Simulation summary

[r²SCAN] InGaZnO4 in a low-density amorphous state at 4.75 g/cm³, In atom (bonded to 4 O; 2.91 Å from the defect) at interstitial H (charge -1; as a hydroxyl; nearest metals Zn at 2.4 Å, In at 2.6 Å, In at 2.6 Å, In at 2.9 Å and Zn at 3.2 Å) (remark: not checked against measurements; a learned potential made the glass; it may ionize in a larger cell; metals trap two of the electrons, and in HSE06 such forms are almost never as stable as charge +1; without the cell's charged background, about 0.2 eV higher per unit of positive charge; with the core hole its sign may differ): In 1s XPS binding energy shift (initial-state approximation) referenced to the mean of all In sites in the defect-free film = -0.22 eV, In 1s binding energy shift without final-state effects, relative to the same atom in the absence of the defect = -0.14 eV
[r²SCAN] amorphous InGaZnO_x (In/Ga/Zn molar ratio 10/1/1), In atom (neighbours O at 2.11, 2.21, 2.22, 2.34 and 2.46 Å; H at 1.84 Å; nearest metal In at 3.36 Å; 1.84 Å from the defect) at an O vacancy holding two H (charge 0; as two H on metals; the missing O was bonded to 3 In; nearest metals In at 1.7 Å, In at 2.3 Å, In at 2.3 Å, In at 3.1 Å and In at 3.6 Å) (remark: not checked against measurements; a learned potential made the glass; with the core hole its sign may differ): In 1s XPS binding energy shift (initial-state approximation) referenced to the mean of all In sites in the defect-free film = 0.50 eV, In 1s binding energy shift without final-state effects, relative to the same atom in the absence of the defect = 0.56 eV
[r²SCAN] amorphous In2O3, In atom (neighbours O at 2.08, 2.11, 2.14, 2.16 and 2.24 Å; nearest metal In at 3.27 Å; 2.74 Å from the defect) at interstitial H (charge +1; as a hydroxyl; nearest metals In at 2.7 Å, In at 2.7 Å, In at 2.7 Å, In at 2.8 Å and In at 2.9 Å) (remark: not checked against measurements; a learned potential made the glass; without the cell's charged background, about 0.2 eV higher per unit of positive charge; with the core hole its sign may differ): In 1s XPS binding energy shift (initial-state approximation) referenced to the mean of all In sites in the defect-free film = 0.34 eV, In 1s binding energy shift without final-state effects, relative to the same atom in the absence of the defect = 0.38 eV